[DFT (PBEsol)] hexagonal YMgRh4 (space group P63mc, no. 186): magnetic moment per atom = 0.00 μB per atom
[DFT (r2SCAN)] monoclinic GaAlTe3 (space group Cc, no. 9): magnetic moment per atom = 0.00 μB per atom
[r2SCAN+rVV10] rhombohedral KNaMg2H3F3 (space group R-3m, no. 166): magnetic moment per atom = 0.00 μB per atom
[DFT (r2SCAN)] rhombohedral KSmO2 (space group R-3m, no. 166) (remark: 4f moments left out): magnetic moment per atom = 0.00 μB per atom
[DFT (r2SCAN)] tetragonal Mg2Cd (space group I41/amd, no. 141): magnetic moment per atom = 0.00 μB per atom
[DFT (r2SCAN)] tetragonal sodium yttrium fluoride (space group P4/mmm, no. 123): magnetic moment per atom = 0.00 μB per atom
[DFT (r2SCAN)] orthorhombic Sr5Hg7Ti12O36 (space group Immm, no. 71): magnetic moment per atom = 0.00 μB per atom
[DFT (r2SCAN)] monoclinic Rb4Sb2O5 (space group C2/m, no. 12): magnetic moment per atom = 0.00 μB per atom
[r2SCAN+rVV10] monoclinic NaAsSe2 (space group Cc, no. 9): magnetic moment per atom = 0.00 μB per atom
[DFT (r2SCAN)] Pd3Tl2Se2 (space group R-3m): magnetic moment per atom = 0.00 μB per atom
[DFT (r2SCAN)] monoclinic LiZnI5 (space group P2, no. 3): magnetic moment per atom = 0.00 μB per atom
[DFT (r2SCAN)] cubic Ti2Pd3AgIn2 (space group Pn-3m, no. 224): magnetic moment per atom = 0.00 μB per atom
[DFT (r2SCAN)] orthorhombic TiPN3 (space group Cmc21, no. 36): magnetic moment per atom = 0.00 μB per atom
[optB86b-vdW] monoclinic InSbBr6 (space group C2, no. 5): magnetic moment per atom = 0.00 μB per atom
[DFT (r2SCAN)] Pd3CdH (space group Pm-3m): magnetic moment per atom = 0.00 μB per atom
[hybrid DFT (HSE06)] rhombohedral SnGeO3 (space group R-3, no. 148): magnetic moment per atom = 0.00 μB per atom
[r2SCAN+rVV10] RbKSe (space group P4/nmm): magnetic moment per atom = 0.00 μB per atom
[DFT (r2SCAN)] Tc2Ir7C (space group P3m1): magnetic moment per atom = 0.00 μB per atom
[DFT (r2SCAN)] tetragonal Sr3WN4 (space group P-421c, no. 114): magnetic moment per atom = 0.00 μB per atom
[DFT (r2SCAN)] orthorhombic TaSn2 (space group Fddd, no. 70): magnetic moment per atom = 0.00 μB per atom
[r2SCAN+rVV10] trigonal potassium trichloride (space group P-3c1, no. 165): magnetic moment per atom = 0.00 μB per atom
[DFT (r2SCAN)] trigonal V4Be2C5 (space group P-3m1, no. 164): magnetic moment per atom = 0.00 μB per atom
[r2SCAN+rVV10] monoclinic Hf3Cl10 (space group Cm, no. 8): magnetic moment per atom = 0.00 μB per atom
[DFT (r2SCAN)] rhombohedral MoAl5 (space group R32, no. 155): magnetic moment per atom = 0.00 μB per atom
[DFT (r2SCAN)] CaMgCd (space group P-6m2): magnetic moment per atom = 0.00 μB per atom
[DFT (r2SCAN)] BaPtAl (space group P213): magnetic moment per atom = 0.00 μB per atom
[DFT (r2SCAN)] orthorhombic HfOsSi (space group Pnma, no. 62): magnetic moment per atom = 0.00 μB per atom
[DFT (r2SCAN)] monoclinic AlGeF5 (space group P21, no. 4): magnetic moment per atom = 0.00 μB per atom
[DFT (r2SCAN)] orthorhombic ordered Rb0.25Na0.75MgF3 (space group Pmc21, no. 26): magnetic moment per atom = 0.00 μB per atom
[DFT (r2SCAN)] LiZnGa (space group P-6m2): magnetic moment per atom = 0.00 μB per atom
[DFT (r2SCAN)] In3Al3Si5O16 (space group P21): magnetic moment per atom = 0.00 μB per atom
[optB86b-vdW] cubic CaOSe (space group P-43m, no. 215): magnetic moment per atom = 0.00 μB per atom